Computed values

[PET-MAD-S 1.6 (machine-learned potential)] orthorhombic Ti2PtSiGe (space group #26): incompressibility = 146 GPa
[MACE-MPA-0+D3(BJ) (machine-learned potential)] InAlS3 (space group C2/m): incompressibility = 37 GPa
[PBEsol] tetragonal ordered In0.6Ga0.4Sb (space group #119): incompressibility = 46 GPa
[PET-OMat-S (machine-learned potential)] Pd2Cd5In (space group P3m1): incompressibility = 74 GPa
[PBEsol] cubic MgRuCoSi (space group #216): incompressibility = 196 GPa
[PBEsol] rhombohedral K2BeGeCl6 (space group #146): incompressibility = 8 GPa
[PET-OMat-S+D3(BJ) (machine-learned potential)] rhombohedral Na5HCl4 (space group #166): incompressibility = 23 GPa
[PET-OMat-S (machine-learned potential)] cubic MgHfPtPd (space group #216): incompressibility = 142 GPa
[r2SCAN] CoAuSn6 (space group R-3): incompressibility = 67 GPa
[MACE-MPA-0 (machine-learned potential)] CsRb2K2LiBi2 (space group R-3m): incompressibility = 12 GPa
[r2SCAN] tetragonal Hf2CoN2 (space group #139): incompressibility = 267 GPa
[MACE-MPA-0 (machine-learned potential)] Mg2La3Au3Sn (space group Amm2): incompressibility = 61 GPa
[PET-OMat-S (machine-learned potential)] tetragonal NaLiMnI4 (space group #82): incompressibility = 6 GPa
[SevenNet-l3i5 (machine-learned potential)] hexagonal RuCo2Ni (space group #187): incompressibility = 195 GPa
[PBEsol] monoclinic GaAl4InP3Sb3 (space group #6): incompressibility = 64 GPa
[PBEsol] tetragonal YAg8 (space group #139): incompressibility = 103 GPa
[PET-MAD-S 1.6 (machine-learned potential)] orthorhombic GaAlNAs (space group #31): incompressibility = 116 GPa
[PBEsol] BaVNiP2 (space group I-4m2): incompressibility = 82 GPa
[PET-MAD-S 1.6 (machine-learned potential)] TaNb5W4Mo4 (space group Amm2): incompressibility = 164 GPa
[r2SCAN] orthorhombic Rb2PdSe2 (space group #71): incompressibility = 30 GPa
[PET-MAD-S 1.6 (machine-learned potential)] monoclinic Sc5GeTe5 (space group #12): incompressibility = 51 GPa
[PBEsol] tetragonal Ti2MoAu (space group #123): incompressibility = 174 GPa
[PET-OMat-S (machine-learned potential)] tetragonal SrPdAgSi2 (space group #119): incompressibility = 83 GPa
[vdW-DF3-opt1] CuAu-ordered CuInS2 (space group P-4m2): incompressibility = 75 GPa [experimental value: CuInS2 (chalcopyrite, I-42d): bulk modulus 71.1 GPa]